Simulation summary

## TaRh5In4 (P4/mmm)
r2SCAN meta-GGA results
absorptive part of the interband relative permittivity at 0.5 eV: 71
absorptive part of the interband relative permittivity at 0.75 eV: 37
absorptive part of the interband relative permittivity at 1 eV: 23
absorptive part of the interband relative permittivity at 1.25 eV: 19
absorptive part of the interband relative permittivity at 1.5 eV: 18
absorptive part of the interband relative permittivity at 2 eV: 16

## intermetallic Y4Ru3Pt (Pmmm, no. 47)
r2SCAN meta-GGA results
absorptive part of the interband relative permittivity at 0.5 eV: 39
absorptive part of the interband relative permittivity at 0.75 eV: 27
absorptive part of the interband relative permittivity at 1 eV: 25
absorptive part of the interband relative permittivity at 1.25 eV: 21
absorptive part of the interband relative permittivity at 1.5 eV: 17
absorptive part of the interband relative permittivity at 2 eV: 12

## Sr2Tc2Si2C (C2/m, no. 12)
r2SCAN meta-GGA results
absorptive part of the interband relative permittivity at 0.5 eV: 26
absorptive part of the interband relative permittivity at 0.75 eV: 16
absorptive part of the interband relative permittivity at 1 eV: 13
absorptive part of the interband relative permittivity at 1.25 eV: 14
absorptive part of the interband relative permittivity at 1.5 eV: 13
absorptive part of the interband relative permittivity at 2 eV: 15

## intermetallic SrLa2Sn9 (P4/mmm, no. 123)
r2SCAN meta-GGA results
absorptive part of the interband relative permittivity at 0.5 eV: 71
absorptive part of the interband relative permittivity at 0.75 eV: 66
absorptive part of the interband relative permittivity at 1 eV: 65
absorptive part of the interband relative permittivity at 1.25 eV: 46
absorptive part of the interband relative permittivity at 1.5 eV: 35
absorptive part of the interband relative permittivity at 2 eV: 19

## intermetallic MgAu2Zn2 (I4/mmm, no. 139)
r2SCAN meta-GGA results
absorptive part of the interband relative permittivity at 0.5 eV: 37
absorptive part of the interband relative permittivity at 0.75 eV: 37
absorptive part of the interband relative permittivity at 1 eV: 58
absorptive part of the interband relative permittivity at 1.25 eV: 44
absorptive part of the interband relative permittivity at 1.5 eV: 27
absorptive part of the interband relative permittivity at 2 eV: 14

## intermetallic Fe6Co (R-3, no. 148)
r2SCAN meta-GGA results
absorptive part of the interband relative permittivity at 3 eV: 15
absorptive part of the interband relative permittivity at 5 eV: 6.0

## intermetallic AgAu7Ga2Sn2 (I4/mmm, no. 139)
r2SCAN meta-GGA results
absorptive part of the interband relative permittivity at 3 eV: 6.0
absorptive part of the interband relative permittivity at 5 eV: 4.7

## Hf2CrCo3 (R-3m)
r2SCAN meta-GGA results
absorptive part of the interband relative permittivity at 3 eV: 18
absorptive part of the interband relative permittivity at 5 eV: 8.2

## NbFe4P2 (P42/mnm)
r2SCAN meta-GGA results
absorptive part of the interband relative permittivity at 0.5 eV: 88
absorptive part of the interband relative permittivity at 0.75 eV: 54
absorptive part of the interband relative permittivity at 1 eV: 33
absorptive part of the interband relative permittivity at 1.25 eV: 30
absorptive part of the interband relative permittivity at 1.5 eV: 29
absorptive part of the interband relative permittivity at 2 eV: 23

## lanthanum rhodium gold germanide (La2RhAu3Ge4) (P-4m2, no. 115)
r2SCAN meta-GGA results
absorptive part of the interband relative permittivity at 3 eV: 11
absorptive part of the interband relative permittivity at 5 eV: 8.2

## intermetallic Ba2PdBi2 (C2/m, no. 12)
r2SCAN+rVV10 results
absorptive part of the interband relative permittivity at 3 eV: 10
absorptive part of the interband relative permittivity at 5 eV: 6.5

## intermetallic TiPd2Pt (P4/mmm, no. 123)
r2SCAN meta-GGA results
absorptive part of the interband relative permittivity at 0.5 eV: 8.9
absorptive part of the interband relative permittivity at 0.75 eV: 14
absorptive part of the interband relative permittivity at 1 eV: 27
absorptive part of the interband relative permittivity at 1.25 eV: 44
absorptive part of the interband relative permittivity at 1.5 eV: 47
absorptive part of the interband relative permittivity at 2 eV: 48

## titanium iridium sulfide (Ti3IrS6) (R-3, no. 148)
r2SCAN meta-GGA results
absorptive part of the interband relative permittivity at 0.5 eV: 57
absorptive part of the interband relative permittivity at 0.75 eV: 37
absorptive part of the interband relative permittivity at 1 eV: 19
absorptive part of the interband relative permittivity at 1.25 eV: 12
absorptive part of the interband relative permittivity at 1.5 eV: 9.4
absorptive part of the interband relative permittivity at 2 eV: 12

## Pd6AuIn5 (Immm)
r2SCAN meta-GGA results
absorptive part of the interband relative permittivity at 0.5 eV: 40
absorptive part of the interband relative permittivity at 0.75 eV: 11
absorptive part of the interband relative permittivity at 1 eV: 4.9
absorptive part of the interband relative permittivity at 1.25 eV: 2.8
absorptive part of the interband relative permittivity at 1.5 eV: 1.8
absorptive part of the interband relative permittivity at 2 eV: 3.7

## intermetallic La3Zn3Ga8 (C2/m, no. 12)
r2SCAN meta-GGA results
absorptive part of the interband relative permittivity at 0.5 eV: 74
absorptive part of the interband relative permittivity at 0.75 eV: 58
absorptive part of the interband relative permittivity at 1 eV: 45
absorptive part of the interband relative permittivity at 1.25 eV: 38
absorptive part of the interband relative permittivity at 1.5 eV: 33
absorptive part of the interband relative permittivity at 2 eV: 30

## intermetallic YMgAg6 (C2/m, no. 12)
r2SCAN meta-GGA results
absorptive part of the interband relative permittivity at 3 eV: 7.1
absorptive part of the interband relative permittivity at 5 eV: 4.5